First-principles data

| Compound | Symmetry | Case | Functional | Remark | top zone-centre optical mode [1/cm] |
|---|---|---|---|---|---|
| Sr2Au3Ge | R-3m, rhombohedral | +1.5% biaxial strain in the (0001) plane | r²SCAN | without LO-TO splitting | 140 |
| La3As2Sb | P-3m1, trigonal | - | MACE-MPA-0 (machine-learned potential) | without LO-TO splitting | 163 |